First-principles data

* SiHMe3 adsorbed on W(110), with half a layer of O in threefold hollows (2×1), associative (non-dissociative) adsorption at 0.88 nm⁻²: rev-vdW-DF2 shortest bond from adsorbate H to surface W 1.97 Å